AuPd2InSn4 (space group P-3m1)
functional: PBEsol
lowest Γ-point phonon frequency excluding acoustic modes (imaginary reported as negative): 43.58 cm-1

Nb3Ru (space group Pm-3n), -0.5% uniaxial strain along [111]
functional: r2SCAN
mean atomic volume: 17.0 Å^3/atom

ordered Ba$_{0.25}$Ca$_{0.75}$S (space group Cmmm)
functional: PBEsol
remark: doubtful
m$_{e}$*: 0.42 m_e

CGe$_{2}$Ni$_{2}$Y$_{2}$ (space group C2/m), at 12 GPa
functional: r2SCAN
computed electronic band gap: 0.00 eV

Al$_{2}$CoFeMn$_{2}$Pt$_{2}$ (space group P$\bar{4}$m2)
functional: PET-OMat-S (machine-learned potential)
mean atomic volume: 13.2 Å^3/atom

Li$_{4}$Nb$_{4}$O$_{7}$S (space group Cm), +1.5% biaxial strain in the (001) plane
functional: CHGNet 0.3.0 (machine-learned potential)
mean atomic volume: 11.1 Å^3/atom

C40 tantalum disilicide, -1% uniaxial strain along [11-20]
functional: MACE-MPA-0 (machine-learned potential)
energy difference ΔE with respect to the unstrained lattice: 1.851 meV atom⁻¹
uniaxial stress σ (positive in tension): -4.122 GPa

Na$_{5}$NpO$_{6}$ (space group C2/m), +2.25% biaxial strain in the (100) plane, other dimensions held
functional: HSE06
remark: doubtful
reciprocal of the direction-averaged inverse hole effective mass: 3.369 m_e

As$_{2}$BaZr (space group P6$_{3}$/mmc), -0.5% biaxial strain in the (10-10) plane
functional: PET-MAD-S 1.6 (machine-learned potential)
mean atomic volume: 26.7 Å^3/atom

Ga$_{3}$NiZr$_{2}$ (space group R$\bar{3}$m), on the lattice of Zr2AuGa3
functional: PBEsol+DMFT
highest long-lived on-site d-electron moment in the paramagnetic (PM) phase: 0.164 μB
largest equal-time local magnetic moment of any d shell: 1.044 μB
mass enhancement m*/m: 1.151

Na3VTe4 (space group R3m)
functional: BEEF-vdW
E$_{form}$: -0.59 eV per atom

cesium hexafluorobromate(V) (CsBrF$_{6}$) (space group R$\bar{3}$m)
functional: PBEsol+D3(BJ)
remark: doubtful
m$_{e}$*: 1.76 m_e

C$_{6}$H$_{4}$ClNO (space group P2$_{1}$), +2% biaxial strain in the (100) plane, other dimensions held
functional: r2SCAN+D3(BJ)
energy difference ΔE with respect to the unstrained lattice: 0.646 meV atom⁻¹
⟨σ$_{∥}$⟩ (tension positive): 0.369 GPa

AuBaSiZn$_{2}$ (space group I4mm)
functional: MACE-MPA-0 (machine-learned potential)
lowest Γ-point phonon frequency excluding acoustic modes (imaginary reported as negative): 71.22 cm-1

NbIrSi (space group Pnma), on the lattice of ZrIrSi
functional: r2SCAN
bulk modulus K: 178 GPa

Cu2GaFeO4 (space group P-6m2), +1.5% shear strain between [1-100] and [0001]
functional: SevenNet-0 (machine-learned potential)
energy difference ΔE with respect to the unstrained lattice: 0.150 meV atom⁻¹
shear stress: 0.282 GPa